Calculated properties

compound; symmetry; case; theory; result
Cd2ZnSeTe2; Imm2; +6.75% shear strain between [010] and [001]; PBE; "harmonic mean of the directional hole effective masses 0.377 m0; E(ε) − E(0) 8.416 meV/atom; shear stress τ 1.224 GPa"
ScYAl2O6; P-3m1; -; PBEsol; harmonic mean of the directional hole effective masses 1.142 m0
K2AgBi; Cmcm; -1.5% uniaxial strain along [100]; PBEsol; harmonic mean of the directional hole effective masses 1.261 m0
GeTiO3; Amm2; -; MS2; harmonic mean of the directional hole effective masses 0.752 m0